{"formula": "LuYTi2O6", "sg": "P4/mmm", "xc": "PBE", "ΔH_f [eV/atom]": -2.87}
{"formula": "Ni2Cu", "sg": "I4/mmm", "case": "(001) biaxial strain, ε = +2%", "xc": "PBE", "DOS within ~0.2 eV of E_F [states/eV per atom]": 1.390, "average Fermi velocity [10⁵ m/s]": 2.276, "spin polarization near E_F [%]": -71.05, "largest local spin magnetic moment μ_spin [μ_B]": 0.502}